DFT results

Q: What does DFT (r2SCAN) give for cubic RhPtZn2 [Fm-3m]?
A: The volume-normalized absorption cross section of a small nanosphere in water (400–700 nm) is 17 μm²/μm³ and the volume-normalized absorption cross section of a small nanosphere in water (700–1350 nm) is 6.4 μm²/μm³.

Q: What does DFT (r2SCAN) give for Mg2Pt3Au3 [Pmmm]?
A: The ρλ along the worst axis is 17.1 ×10⁻¹⁶ Ω m².

Q: What does DFT (r2SCAN) give for AgSn2 [I4/mcm]?
A: The orbital-resolved DOS at EF for Ag 4d (eV⁻¹ per Ag atom) is 0.060, the orbital-resolved DOS at EF for Sn 5s (eV⁻¹ per Sn atom) is 0.096 and the orbital-resolved DOS at EF for Sn 5p (eV⁻¹ per Sn atom) is 0.41.

Task: estimate the r²SCAN+rVV10 result for monoclinic Cs4Ti3S14 [C2/c].
Answer: elastic stiffness constant C44 8.9 GPa, elastic stiffness constant C55 17.4 GPa, elastic stiffness constant C66 8.7 GPa, elastic stiffness constant C15 12.2 GPa, elastic stiffness constant C25 -0.5 GPa and elastic stiffness constant C35 8.7 GPa